Calculated properties

Within TPSS, a Li_{i}^× center in body-centered cubic metallic lithium (54 atoms per supercell) is found to have a density of states within about 0.4 eV of the Fermi energy of 0.473 states/eV per atom. A (0001)-oriented surface of MgCuO3 (space group R-3, #148) (t_film = 18.2 Å) was studied in GGA-PBE, where its calculated band gap equals 0.00 eV.